According to ωB97M-V//ωB97X-D3(BJ), gaseous Mo(PhEt)(CO)2 (name: dicarbonyl(ethylbenzene)molybdenum) has a ΔE for cation relaxation from the neutral equilibrium structure of -0.32 eV and an energy of the relaxed anion relative to the anion at the neutral geometry of -0.14 eV.
According to r2SCAN ΔSCF, the O atom (of those within 4 Å) whose 1s level changes most at an O vacancy (charge 0) in am-InGaZnO4 (remark: not checked against measurements; a learned potential made the glass; some sites may ionize in a larger cell; some sites include a lasting rearrangement of the glass) has an average O 1s binding energy shift of the 5 O atoms coordinated by 1 In, 1 Ga and 2 Zn, with respect to the O average in the defect-free film of 0.23 eV and a ΔBE(O 1s) vs. the defect-free film's O mean, avg. of the 4 sites bonded to 1 In + 3 Zn of -0.28 eV.
According to ωB97M-V//r2SCAN+rVV10 with a CCSD(T) cluster correction, the reaction O-H* + Si(nPr)Cl3 → O-Si(nPr)Cl2* + HCl (first ligand exchange) on α-cristobalite SiO2(101) with single silanols (one OH per surface Si) at 4.9 per nm² (1.63 nm² cell) (remark: r2SCAN+rVV10 missed its lab check on barriers; a higher saddle may lie on the way) has a ΔE‡ (from the adsorbed state) of 0.90 eV, a relative energy of the transition state (zero = separated reactants) of 0.25 eV, a reverse barrier from the adsorbed products of 1.29 eV and a maximum uphill energy along the full pathway through desorption, from any state to any later one of 0.90 eV.
At the rev-vdW-DF2 on r2SCAN+rVV10 geometries level, one Cl2 molecule in organosilicate glass (SiCOH) with CH2 as a quarter of its bridges (modelled as Si32C16O48H32) (at one cell's bottleneck, in a ring of 8 Si, 1 C and 7 O atoms, centred 1.9 Å from the nearest atom of the undisturbed glass, closest contact Cl to H 2.37 Å) (remark: not checked against measurements; the glass is a bond-switching model; for the intact gas, which may also react with the glass; one of the path's saddles is unconfirmed, so the barrier may be too low) shows an activation energy of permeability (peak of the lowest-barrier path across the glass, gas-phase reference) of 3.72 eV and an energy barrier for diffusion along the easiest path through the glass (highest point minus lowest-energy site) of 4.18 eV.
According to HSE06, a Si dangling bond (backed by two Si and one Ge, a model of the Pb1 centre) near the interface of SiO2/Si0.5Ge0.5(001) strained to Si (1.0 Å into the Si0.5Ge0.5 from interface 1, total charge +1, reaction: Si-H + H on an anion → bare Si + H2) (remark: one path at one site in one model; the reactants have a lower arrangement; the products have a lower arrangement; this method missed its lab check) has an energy of reaction (final minus initial state) of 0.10 eV.
According to HSE06, hydrogen interstitial (H_i) in a-In-Ga-Zn-O with In:Ga:Zn = 3:2:1 (mean over sites, Fermi level at the conduction band minimum, against ½H2) (remark: a learned potential made the glass; not checked against measurements; some of its traps are shallow in r2SCAN, and may ionise in a larger cell) has an E_f (q = -1) of 0.75 eV.
According to HSE06 on r2SCAN geometries, an O atom (bonded to 3 In and 1 Zn; 3.07 Å from the defect) (the 2nd highest in coupling of 3 such) at interstitial H (charge -1; as a hydroxyl; nearest metals Zn at 2.3 Å, Zn at 2.5 Å, In at 2.6 Å, In at 2.6 Å and In at 2.9 Å) in amorphous In-Ga-Zn oxide (In:Ga:Zn = 3:1:2) (remark: such values missed their lab check; a learned potential made the glass; it may ionize in a larger cell; metals trap two of the electrons, and in HSE06 such forms are almost never as stable as charge +1) has an electric quadrupole coupling constant C_Q of the O-17 nucleus of 2.29 MHz.
According to optB88-vdW//rev-vdW-DF2, the CH3CH2C(C)O + O → CH3CHC(C)O + OH reaction with all species adsorbed on Mo(321) (remark: the same calculation in rev-vdW-DF2 missed its lab check) has an activation energy relative to the separately adsorbed reactants of 1.32 eV.
According to ωB97X-D3(BJ), gaseous Ru(O)H⁺ (triplet, cation of: hydridooxoruthenium) (remark: a ground state's spin is unsure) has a harmonic vibrational frequency of mode 1 of 3 (ascending order) of 653 1/cm, a harmonic vibrational frequency of mode 2 of 3 (ascending order) of 1095 1/cm and a harmonic vibrational frequency of mode 3 of 3 (ascending order) of 2158 1/cm.
At the ωB97M-V//ωB97X-D3(BJ) level, gaseous SnCl4(PH3) (name: tetrachloro(phosphine)tin) shows a Cl 3p contribution to the hole orbital after ionisation without geometry relaxation of 44 %, a P 3p contribution to the hole orbital after ionisation without geometry relaxation of 40 %, a P 3s contribution to the hole orbital after ionisation without geometry relaxation of 9 %, a H 1s contribution to the hole orbital after ionisation without geometry relaxation of 5 % and a root-mean-square (RMS) radius of the orbital from which the electron is removed in vertical ionization of 2.3 Å.
According to transition-state theory on optB88-vdW//r2SCAN+rVV10, the reaction [C5H14NSi]* + RuCpEt(CO)2 → Et* + [C5H14NSi]Ru(C5H5)(CO)2* (RuCpEt(CO)2 = dicarbonyl(cyclopentadienyl)(ethyl)ruthenium) at a full inhibitor layer of (dimethylamino)trimethylsilane (bound by SiMe3(NMe2) → SiC5H14N* + ½ H2; 1.9 per nm²) on bare Ru(0001) slab (1.57 nm² cell, gas at 10 Pa) (remark: not checked against measurements; from a constrained structure, not a true saddle; the final products' energy is unknown; with estimated vibrations) has a log₁₀ of the net reaction rate per surface site (s⁻¹) at 150 °C, side reactions ignored of -31.9, a log₁₀ of the net reaction rate per surface site (s⁻¹) at 250 °C, side reactions ignored of -26.4 and a log₁₀ of the net reaction rate per surface site (s⁻¹) at 350 °C, side reactions ignored of -22.6.
According to HSE06, interstitial Os in diamond cubic Si [Fd-3m] (charge -1, spin 1/2, about D2d symmetry, nucleus: Si with 4 Si at 2.30 to 2.39 Å and 1 Os at 2.46 Å, 2.46 Å from the atom with the most spin, mean of 4 alike) has a net unpaired spin inside the atomic Voronoi polyhedron of 0.076 electrons, an atomic s spin population ρs (PAW sphere) of 0.002 electrons, an atomic p spin population ρp (PAW sphere) of 0.031 electrons and an integrated d spin density inside the atomic PAW sphere of -0.001 electrons.